Simulation summary

interstitial hydrogen near the interface between amorphous Al<sub>2</sub>O<sub>3</sub> and monolayer MoS<sub>2</sub>, amorphous Al<sub>2</sub>O<sub>3</sub> layer, 2.4 Å away from interface 1, bonded to 1 oxygen when the charge is +1 and to 1 hydrogen when it is -1 by HSE06+D3(BJ) (remark: one site in one model; a metastable level; the defect moves or rebonds away from this site; this method missed its lab check) → defect level (0/-1) above the valence band edge of monolayer MoS<sub>2</sub> 1.16 eV, (0/-1) thermodynamic charge transition level referenced to the conduction-band minimum of monolayer MoS<sub>2</sub>, positive downward 0.96 eV, E<sub>t</sub> − E<sub>v</sub> (0/-1), a-Al<sub>2</sub>O<sub>3</sub> 1.81 eV, thermodynamic transition level (0/-1), energy below the conduction band minimum of amorphous Al<sub>2</sub>O<sub>3</sub> 3.63 eV
O vacancy near the a-HfO<sub>2</sub>/monolayer-MoS<sub>2</sub> interface, a-HfO<sub>2</sub> side, 5.0 Å from interface 2, site with 3 Hf nearest neighbors by HSE06+D3(BJ) (remark: one site in one model; one charge is only metastable; the defect moves or rebonds away from this site; not converged with the cell's size; a lower structure may be missing; this method missed its lab check) → defect level (+2/+1) above the valence band edge of monolayer MoS<sub>2</sub> 5.64 eV, (+2/+1) thermodynamic charge transition level referenced to the conduction-band minimum of monolayer MoS<sub>2</sub>, positive downward -3.52 eV, E<sub>t</sub> − E<sub>v</sub> (+2/+1), a-HfO<sub>2</sub> 6.52 eV, thermodynamic transition level (+2/+1), energy below the conduction band minimum of amorphous HfO<sub>2</sub> -0.96 eV, defect level (+2/0) above the valence band edge of monolayer MoS<sub>2</sub> 4.22 eV, (+2/0) thermodynamic charge transition level referenced to the conduction-band minimum of monolayer MoS<sub>2</sub>, positive downward -2.10 eV
interstitial H near the interface of amorphous SiO2 on monolayer MoS2, 7.7 Å into the amorphous SiO2 from interface 2, bonded to 1 O at charge +1, bonded to 1 Si at charge -1 by HSE06+D3(BJ) (remark: one site in one model; this method missed its lab check) → defect level (+1/-1) above the valence band edge of monolayer MoS<sub>2</sub> 2.04 eV, (+1/-1) thermodynamic charge transition level referenced to the conduction-band minimum of monolayer MoS<sub>2</sub>, positive downward 0.08 eV, E<sub>t</sub> − E<sub>v</sub> (+1/-1), a-SiO<sub>2</sub> 4.77 eV, thermodynamic transition level (+1/-1), energy below the conduction band minimum of amorphous SiO<sub>2</sub> 2.70 eV